DFT-PBEsol gives cubic BiScH6 (Fm-3m, cubic) a calculated density of 3.248 g/cm³, a mean nearest-neighbour distance of 1.983 angstrom, a lattice parameter along the a axis of 8.101 angstrom and a ⟨d⟩ from the Sc site to its 6 NNs of 1.969 angstrom.
DFT-PBEsol predicts that tetragonal NbRuNiSi2 (I-4m2, tetragonal) (on the lattice of ZrRuNiSi2) has a density of states within about 0.2 eV of the Fermi energy of 0.596 states/eV per atom.